Simulation summary

HfSe2 (space group Pnnm) / PBE / volume: 25.5 Å³ per atom
intermetallic Ti$_6$GaPb (space group P-6m2) / PBE / bulk modulus: 113 GPa
La$_2$U$_2$O$_9$ (lanthanum uranium oxide) (space group P-3m1) / PBEsol / volume: 13.7 Å³ per atom
Ti$_6$Nb$_2$Se (titanium niobium selenide) (space group P-62m) / r2SCAN+rVV10 / volume: 17.1 Å³ per atom
Mo3Te3S (space group R-3) / r2SCAN+D4 / net moment: 0.00 μB per atom
CsZnScSe$_3$ (cesium zinc scandium selenide) (space group Cmcm) / r2SCAN+rVV10 / density: 4.83 g/cm³ / cohesive energy: 4.02 eV/atom
CuNi(OH)$_2$F$_2$ (space group P2$_1$) / HSE06 / calculated band gap: 4.01 eV
CaNi2Al2 (space group I4/mmm) / r2SCAN / density: 4.10 g/cm³ / energy above competing phases: 188 meV/atom / cohesive energy: 4.07 eV/atom / states at Fermi level: 0.62 per eV per atom